Simulation summary

GaB4N3As2 (Cm) was studied in GFN1-xTB (tight binding) (remark: doubtful: it relaxed to a cell whose proportions differ from the given one's by over 8%), where its harmonic mean of the directional hole effective masses equals 0.815 m_0.

Within DFT-PBE, Cu2CdTiTe4 (I-42m) (remark: doubtful) is found to have an effective mass of electrons of 0.76 m_0.

aluminum (Al) (Ia-3d, no. 230) was studied in DFT (LDA), where its theoretical electronic band gap equals 0.00 eV. Experiment gives Al (Fm-3m) a band gap of 0 eV (a metal, no gap).

Ir2ClBr5 (Amm2) was studied in PBE+D3(BJ), where its formation energy per atom equals -0.42 eV per atom.

Within HSEsol, a 2D slab of ordered AlSe<sub>0.5</sub>S<sub>0.5</sub> (on the lattice of Ga2SeS) is found to have a theoretical direct band gap of 2.834 eV.

Cd<sub>5</sub>MnSe<sub>2</sub>Te<sub>4</sub> (Cm, no. 8) was studied in MACE-MPA-0 (machine-learned potential), where its formation energy per atom equals -0.49 eV per atom.

Ta<sub>2</sub>NbN<sub>3</sub> (P-6, no. 174) (+0.5% biaxial strain in the (10-10) plane) was studied in DFT (LDA) (remark: doubtful), where its mean density of states in a window of roughly ±0.2 eV centred on E<sub>F</sub> equals 0.110 states/eV per atom.

AgCu<sub>2</sub>Au (P3m1, no. 156) (+2.4% biaxial strain in the (10-10) plane, other dimensions held) was studied in DFT (LDA), where its mean density of states in a window of roughly ±0.2 eV centred on E<sub>F</sub> equals 0.286 states/eV per atom and its average Fermi velocity equals 11.60 10⁵ m/s.

Within GW (G₀W₀@PBE), Al<sub>3</sub>P<sub>2</sub>As (P3m1, no. 156) (+1% uniaxial strain along [0001], other dimensions held) is found to have a theoretical direct band gap of 3.134 eV.

Within DFT-r2SCAN, a 2D slab of WMoS<sub>2</sub>Te<sub>2</sub> (+4.8% biaxial strain in its plane) is found to have an average nearest-neighbor distance ⟨d<sub>NN</sub>⟩ of 2.533 angstrom, a vertical distance between the top and bottom atoms of 3.513 angstrom, a minimum distance from W to its nearest neighbors of 2.404 angstrom and a maximum first-shell bond length around tungsten of 2.404 angstrom.

Within DFT-PBEsol, ordered Mg<sub>0.2</sub>Hg<sub>0.8</sub>S (I-4, no. 82) (+1.5% uniaxial strain along [110]) is found to have an E<sub>strained</sub> − E<sub>unstrained</sub> of 0.606 meV/atom and a uniaxial tensile stress (negative in compression) of 0.542 GPa.

V<sub>2</sub>Te<sub>3</sub> (R-3, no. 148) was studied in DFT (LDA), where its formation energy per atom equals -0.26 eV per atom.

tetradymite-type Sb<sub>2</sub>SeTe<sub>2</sub> was studied in PET-MAD-S 1.6+D3(BJ) (machine-learned potential), where its softest optical mode frequency at q = 0 (negative if unstable) equals 43.83 1/cm.

A sheet of PbZnSe2 (+4.5% biaxial strain in its plane) was studied in PET-OMat-S+D3(BJ) (machine-learned potential), where its softest optical mode frequency at q = 0 (negative if unstable) equals 20.14 1/cm.

PtAu (P-6m2) (-0.5% uniaxial strain along [0001]) was studied in DFT-r2SCAN, where its mean lateral strain ε<sub>lat</sub> equals 0.154 %.

Sc2InN3 (P-3m1) (+2.4% biaxial strain in the (0001) plane) was studied in GW (G₀W₀@PBE), where its theoretical electronic band gap equals 2.08 eV.